Simulation summary

Formula  Space group  Case  Method  Strain normal to the (0001) plane [%]
SnSi5C6  No. 156  biaxial ε_∥ = -1.6%, (0001) plane  DFT-PBE  0.364
ordered Al1.5Ga1.5N2As  No. 156  biaxial ε_∥ = +2.4%, (0001) plane  DFT-PBEsol  -1.585
ordered Ge0.125Si0.875  No. 146  biaxial ε_∥ = -0.5%, (0001) plane  DFT-PBEsol  0.281
HfZrSnS6  P3m1  -1% biaxial strain in the (0001) plane  PBE+D3(BJ)  0.488